Simulation summary

r²SCAN run on orthorhombic Au1 Pt1 Zn2 (Pmmm) finished: interband contribution to ε_2 at 0.5 eV = 57, interband contribution to ε_2 at 0.75 eV = 27, interband contribution to ε_2 at 1 eV = 18, interband contribution to ε_2 at 1.25 eV = 14, interband contribution to ε_2 at 1.5 eV = 9.1, interband contribution to ε_2 at 2 eV = 8.0
r²SCAN run on Ta4Mo3Rh (Pmmm) finished: interband contribution to ε_2 at 0.5 eV = 76, interband contribution to ε_2 at 0.75 eV = 48, interband contribution to ε_2 at 1 eV = 41, interband contribution to ε_2 at 1.25 eV = 41, interband contribution to ε_2 at 1.5 eV = 37, interband contribution to ε_2 at 2 eV = 35